{"compound": "InSb2Se3", "space_group": "P-3m1, trigonal", "method": "r2SCAN+rVV10", "net spin moment [μ_B/atom]": 0.00}
{"compound": "CdGeIn2N4", "space_group": "I-42m, tetragonal", "method": "r2SCAN", "net spin moment [μ_B/atom]": 0.00}
{"compound": "HgK2Se4Sn", "space_group": "I-42m, tetragonal", "method": "HSE06", "net spin moment [μ_B/atom]": 0.00}
{"compound": "InSe", "space_group": "P63mc, hexagonal", "method": "r2SCAN+rVV10", "net spin moment [μ_B/atom]": 0.00}
{"compound": "SbS", "space_group": "C2/m", "method": "optB86b-vdW", "net spin moment [μ_B/atom]": 0.00}
{"compound": "Ag2SeSiTe2", "space_group": "Cmc21, orthorhombic", "method": "r2SCAN", "net spin moment [μ_B/atom]": 0.00}
{"compound": "S4Se2Ti3", "space_group": "P3m1, trigonal", "method": "r2SCAN+D4", "net spin moment [μ_B/atom]": 0.00}
{"compound": "Hf2Lu2O7", "space_group": "C2/m, monoclinic", "method": "r2SCAN0", "net spin moment [μ_B/atom]": 0.00}
{"compound": "As4BeSn2Zn", "space_group": "I-4, tetragonal", "method": "HSE06", "net spin moment [μ_B/atom]": 0.00}
{"compound": "Cd4P3Rb", "space_group": "R-3m, rhombohedral", "method": "r2SCAN+rVV10", "net spin moment [μ_B/atom]": 0.00}
{"compound": "Ca2Mn3O8", "space_group": "C2/m, monoclinic", "method": "r2SCAN", "net spin moment [μ_B/atom]": 0.00}
{"compound": "BPSi2", "space_group": "P-4m2, tetragonal", "method": "HSE06", "net spin moment [μ_B/atom]": 0.00}
{"compound": "Cs2HgI4", "space_group": "P21/m, monoclinic", "method": "r2SCAN+rVV10", "net spin moment [μ_B/atom]": 0.00}
{"compound": "In8O14Si", "space_group": "Pmc21, orthorhombic", "method": "r2SCAN", "net spin moment [μ_B/atom]": 0.00}
{"compound": "MgNd2O4", "space_group": "Pnma, orthorhombic", "method": "r2SCAN", "remark": "4f moments left out", "net spin moment [μ_B/atom]": 0.00}
{"compound": "CrFe3O8Zn2", "space_group": "R-3m, rhombohedral", "method": "r2SCAN+U", "net spin moment [μ_B/atom]": 0.86}
{"compound": "TiV2", "space_group": "I4/mmm, tetragonal", "method": "r2SCAN", "net spin moment [μ_B/atom]": 0.00}
{"compound": "Ti2VW", "space_group": "Fm-3m, cubic", "method": "r2SCAN", "net spin moment [μ_B/atom]": 0.74}
{"compound": "Cu3NaO2", "space_group": "Ibam, orthorhombic", "method": "r2SCAN+U", "net spin moment [μ_B/atom]": 0.00}
{"compound": "CaMnNaO4", "space_group": "Cmcm, orthorhombic", "method": "r2SCAN+U", "net spin moment [μ_B/atom]": 0.00}
{"compound": "SeSnY2", "space_group": "R-3m, rhombohedral", "method": "r2SCAN", "net spin moment [μ_B/atom]": 0.00}
{"compound": "NbSeTe", "space_group": "P63mc, hexagonal", "method": "vdW-DF3-opt2", "net spin moment [μ_B/atom]": 0.00}
{"compound": "BiNa", "space_group": "P4/mmm, tetragonal", "method": "r2SCAN+rVV10", "net spin moment [μ_B/atom]": 0.00}
{"compound": "TiAs2", "space_group": "Pnnm", "method": "r2SCAN", "net spin moment [μ_B/atom]": 0.00}
{"compound": "Co3MnSc2", "space_group": "R-3m, rhombohedral", "method": "revTPSS", "net spin moment [μ_B/atom]": 0.59}
{"compound": "ThSbTe", "space_group": "P4/nmm", "method": "r2SCAN+rVV10", "net spin moment [μ_B/atom]": 0.00}
{"compound": "Ba2ErNbO6", "space_group": "Fm-3m", "method": "r2SCAN0", "remark": "4f moments left out", "net spin moment [μ_B/atom]": 0.00}
{"compound": "NaInTe2", "space_group": "Ibam", "method": "HSE06", "net spin moment [μ_B/atom]": 0.00}
{"compound": "thortveitite-type Ca2As2O7", "space_group": "C2/m", "method": "HSE06", "net spin moment [μ_B/atom]": 0.00}
{"compound": "2H-Se2Ta", "space_group": "P63/mmc, hexagonal", "method": "rev-vdW-DF2", "net spin moment [μ_B/atom]": 0.00}
{"compound": "SSc2Tl", "space_group": "R-3m, rhombohedral", "method": "r2SCAN", "net spin moment [μ_B/atom]": 0.00}
{"compound": "Mn3Pd12Ta", "space_group": "P4/mmm, tetragonal", "method": "r2SCAN", "remark": "the magnetic order is undecided", "net spin moment [μ_B/atom]": 0.89}